Simulation summary

P2TeO7 (space group Cc) / r²SCAN / energy above the convex hull of competing phases 11 meV atom⁻¹
Rb2TiIrO6 (space group Cmc2_1) / r²SCAN / energy above the convex hull of competing phases 44 meV atom⁻¹
Zr5BSb3 (space group P6_3/mcm) / r²SCAN / energy above the convex hull of competing phases -13 meV atom⁻¹ / DOS at EF 0.31 per eV per atom
K4WO4Te (space group Pm) / r2SCAN+rVV10 / energy above the convex hull of competing phases 33 meV atom⁻¹
K3Ag(CN)3 (space group P-1) / r²SCAN / energy above the convex hull of competing phases 273 meV atom⁻¹
Ta6Cu5Al5Si2 (space group C2/m) / PBE / energy above the convex hull of competing phases 18 meV atom⁻¹
Zn3Sn3As2P4 (space group Cm) / r²SCAN / energy above the convex hull of competing phases 55 meV atom⁻¹
ZnMn2O3 (space group Cc) / r²SCAN / energy above the convex hull of competing phases 13 meV atom⁻¹
LiMnGe2O6 (space group Pmna) / r2SCAN+U+rVV10 / energy above the convex hull of competing phases 58 meV atom⁻¹
NaMnF4 (space group P2/c) / r²SCAN / energy above the convex hull of competing phases 16 meV atom⁻¹
RbAu2Br7 (space group P1) / r2SCAN+rVV10 / energy above the convex hull of competing phases 30 meV atom⁻¹
NbV3O6 (space group R3) / r2SCAN+U / energy above the convex hull of competing phases -36 meV atom⁻¹